| compound | symmetry | theory | remark | formation energy per atom [eV atom⁻¹] |
|---|---|---|---|---|
| PdPt2Ta | Pmmn | WC | - | -0.71 |
| Al6Cu5 | Immm | r2SCAN+rVV10 | - | -0.18 |
| ordered W0.5Mo0.5S2 | Amm2 | r²SCAN | doubtful: it includes the strain energy of another functional's geometry | -0.94 |
| AgCdSeF | P4/nmm | SCAN | doubtful: it includes the strain energy of another functional's geometry | -1.00 |
| Se6SnTaTi | P3m1 | r2SCAN+rVV10 | - | -0.85 |
| Al4AsIn3Sb6 | R3m | GAM | doubtful: it includes the strain energy of another functional's geometry | 0.22 |
| Cl2O2Sn2Zn | C2/m | SevenNet-l3i5 (machine-learned potential) | - | -1.25 |
| ordered Mo0.5W0.5SiC2 | P3m1 | RPA@r2SCAN | - | 0.21 |
| Ca4Hf3O10 | I4/mmm | N12 | - | -3.16 |
| Pd3V | P63/mmc | HSE06 | - | -0.44 |
| GeIn2O7Sn | Cm | r²SCAN | - | -1.80 |
| AsSbTe3 | P1 | PBEsol | - | -0.02 |